DFT results

Formula & Method & Remark & Activation energy from the adsorbed reactant [eV] & ETS − E(gas-phase reactant) [eV] \\
\hline
CH₃NH₂(ads) → CH₂NH₂(ads) + H(ads) on the Mo(110) surface & optB88-vdW//rev-vdW-DF2 & the same calculation in rev-vdW-DF2 missed its lab check & 0.78 & -0.52 \\